First-principles data

compound  case  method  result
NH3 adsorbed on Al/Ru-terminated RuAl(110)  -  rev-vdW-DF2  nearest surface Ru distance from adsorbate N 2.24 Å; intra-adsorbate N–H bond length 1.02 Å
NH$_2$NH(ads) on Ru(0001) at a preadsorbed TMM coverage of 2.9 nm⁻²  1.02 nm² cell, tmm: trimethylenemethane  rev-vdW-DF2  nearest surface Ru distance from adsorbate N 2.14 Å; intra-adsorbate N–H bond length 1.03 Å; d(N–N) in the adsorbate 1.45 Å